DFT results

According to PBEsol on HSE06 geometries, the point defect Ta_Al in w-AlN (charge -1, spin 3/2, about Cs symmetry, nucleus: N with 3 Al at 1.82 to 1.86 Å and 1 Ta at 2.08 Å, 2.08 Å from the atom with the most spin, mean of 2 alike) (remark: sensitive to the k-mesh; the sign means little, as η is near 1) has a ¹⁴N nuclear quadrupole coupling constant of 0.15 MHz.